Calculations on gaseous Rh(hfac)3 (hfac: hexafluoroacetylacetonato) with PBE0-D3(BJ) yield a dipole moment of 0.00 D, a HOMO energy of -8.10 eV, a calculated HOMO-LUMO gap of 4.88 eV, a zero-point energy of 540.8 kJ/mol, a standard entropy at 298 K of 916 J/(mol K) and a harmonic wavenumber of the strongest infrared band of 1246 cm-1.
Calculations on an isolated pair of neutral Br and Cd atoms (lowest electronic state found, positive if the Cd end is positive) with scalar-relativistic r²SCAN yield a dipole moment (0.7 Å apart) of -1.68 D, a dipole moment (0.8 Å apart) of -1.60 D, a dipole moment (0.9 Å apart) of -1.31 D, a dipole moment (1 Å apart) of -1.19 D, a dipole moment (1.1 Å apart) of -0.99 D and a dipole moment (1.2 Å apart) of -0.79 D.
Calculations on gaseous WHCl3 with PBE0-D3(BJ) yield a dipole moment of 0.51 D, a HOMO energy of -6.60 eV, a calculated HOMO-LUMO gap of 3.74 eV, a zero-point energy of 26.3 kJ/mol, a standard entropy at 298 K of 361 J/(mol K) and a harmonic wavenumber of the strongest infrared band of 425 cm-1.
Calculations on an isolated pair of neutral In and Ba atoms (lowest electronic state found, positive if the Ba end is positive) with scalar-relativistic r²SCAN yield a dipole moment (0.35 Å apart) of 0.49 D, a dipole moment (0.4 Å apart) of 3.90 D, a dipole moment (0.45 Å apart) of 0.96 D, a dipole moment (0.5 Å apart) of 0.20 D, a dipole moment (0.6 Å apart) of 0.03 D and a dipole moment (0.7 Å apart) of 1.39 D.
Calculations on gaseous TiBr4 (from the crystal with space group Pa-3, 8 formula units per primitive cell) with rev-vdW-DF2 yield a dipole moment of 0.00 D, a lowest harmonic wavenumber of 68 cm-1 and a mean Ti-Br bond length of 2.331 Å.
Calculations on gaseous Te(NHtBu)2 with PBE0-D3(BJ) yield a dipole moment of 1.94 D, a HOMO energy of -5.84 eV, a calculated HOMO-LUMO gap of 5.47 eV, a zero-point energy of 724.7 kJ/mol, a standard entropy at 298 K of 507 J/(mol K) and a harmonic wavenumber of the strongest infrared band of 1245 cm-1.
With ωB97X-D3(BJ), we obtain for gaseous In(C2H5)F2 a dipole moment of 4.89 D.
With PBE0-D3(BJ), we obtain for gaseous GaH3(py) (py: pyridine) a dipole moment of 6.55 D, a HOMO energy of -7.21 eV, a calculated HOMO-LUMO gap of 5.27 eV, a zero-point energy of 293.0 kJ/mol, a standard entropy at 298 K of 368 J/(mol K) and a harmonic wavenumber of the strongest infrared band of 1909 cm-1.
With ωB97M-V without VV10//ωB97X-D3(BJ), we obtain for gaseous TaCl4(OMe) (name: tetrachloro(methoxo)tantalum) a dipole moment of 3.97 D.
With PBE0-D3(BJ), we obtain for gaseous Pd(acnac)2 (acnac: 4-methylamino-3-penten-2-onato) a dipole moment of 0.16 D, a HOMO energy of -5.44 eV, a calculated HOMO-LUMO gap of 4.66 eV, a zero-point energy of 812.2 kJ/mol, a standard entropy at 298 K of 598 J/(mol K) and a harmonic wavenumber of the strongest infrared band of 1579 cm-1.
Calculations on gaseous FeCpH(CO) (name: carbonyl(cyclopentadienyl)hydridoiron) with ωB97M-V without VV10//ωB97X-D3(BJ) yield a dipole moment of 1.70 D.
Calculations on gaseous SiCl(NCO) (name: chloro(isocyanato)silicon) with ωB97M-V without VV10//ωB97X-D3(BJ) yield a dipole moment of 1.06 D.
With PBE0-D3(BJ), we obtain for gaseous EtCpH (EtCpH: 1-ethylcyclopentadiene) a dipole moment of 0.83 D, a HOMO energy of -6.03 eV, a calculated HOMO-LUMO gap of 5.59 eV, a zero-point energy of 392.3 kJ/mol and a standard entropy at 298 K of 339 J/(mol K).
Calculations on the isolated neutral F–Cs diatomic system (lowest state found, positive when the dipole vector (− to +) points toward Cs) with scalar-relativistic r²SCAN yield a dipole moment (1.1 Å apart) of -0.57 D, a dipole moment (1.2 Å apart) of -0.71 D, a dipole moment (1.3 Å apart) of -0.65 D, a dipole moment (1.4 Å apart) of -0.38 D, a dipole moment (1.5 Å apart) of 0.14 D and a dipole moment (1.6 Å apart) of 0.90 D.
With ωB97M-V without VV10//ωB97X-D3(BJ), we obtain for gaseous FeCl (name: iron monochloride) (remark: a ground state's spin is unsure) a dipole moment of 2.32 D.
Calculations on the isolated neutral F–Rb diatomic system (lowest state found, positive when the dipole vector (− to +) points toward Rb) with scalar-relativistic r²SCAN yield a dipole moment (1.6 Å apart) of 2.61 D and a dipole moment (1.8 Å apart) of 4.68 D.
With rev-vdW-DF2, we obtain for gaseous C7H12Cl3N3Si (SMILES Cl[Si-]1(Cl)(Cl)N2CCC[N+]3=C2N1CCC3) (from the crystal with space group P21/c, 4 formula units per primitive cell) a dipole moment of 9.72 D, a mean Si-Cl bond length of 2.107 Å and a mean Si-N bond length of 1.886 Å.
Calculations on gaseous Ru(iPr-amd)3 (iPr-amd: N,N'-diisopropylacetamidinato) with PBE0-D3(BJ) yield a dipole moment of 0.05 D, a HOMO energy of -4.80 eV, a calculated HOMO-LUMO gap of 3.46 eV, a zero-point energy of 1931.6 kJ/mol, a standard entropy at 298 K of 955 J/(mol K) and a harmonic wavenumber of the strongest infrared band of 1585 cm-1.
Calculations on gaseous CF2ClCF2Cl (name: 1,2-dichlorotetrafluoroethane) with ωB97M-V without VV10//ωB97X-D3(BJ) yield a dipole moment of 0.00 D and a mean static electronic polarizability of 8.64 Å³.
Calculations on gaseous Pd(guan)2 (guan: N,N'-diisopropyl-2-dimethylamidoguanidinato) with PBE0-D3(BJ) yield a dipole moment of 0.63 D, a HOMO energy of -5.33 eV, a calculated HOMO-LUMO gap of 4.99 eV, a zero-point energy of 1525.3 kJ/mol, a standard entropy at 298 K of 818 J/(mol K) and a harmonic wavenumber of the strongest infrared band of 1548 cm-1.
With scalar-relativistic r²SCAN, we obtain for an isolated pair of neutral Xe and La atoms (lowest electronic state found, positive if the La end is positive) a dipole moment (3.75 Å apart) of -1.32 D.
With scalar-relativistic r²SCAN, we obtain for the isolated neutral Li–Si diatomic system (lowest state found, positive when the dipole vector (− to +) points toward Si) a dipole moment (0.6 Å apart) of -0.29 D, a dipole moment (0.7 Å apart) of -0.63 D, a dipole moment (0.8 Å apart) of -0.94 D, a dipole moment (0.9 Å apart) of -1.18 D, a dipole moment (1 Å apart) of -1.36 D and a dipole moment (1.1 Å apart) of -1.48 D.
With PBE0-D3(BJ), we obtain for gaseous BCl(OiPr)2 a dipole moment of 2.56 D, a HOMO energy of -8.33 eV, a calculated HOMO-LUMO gap of 8.08 eV, a zero-point energy of 536.1 kJ/mol, a standard entropy at 298 K of 464 J/(mol K) and a harmonic wavenumber of the strongest infrared band of 1471 cm-1.
With scalar-relativistic r²SCAN, we obtain for the isolated neutral Fe–Co diatomic system (lowest state found, positive when the dipole vector (− to +) points toward Co) a dipole moment (2 Å apart) of -0.62 D.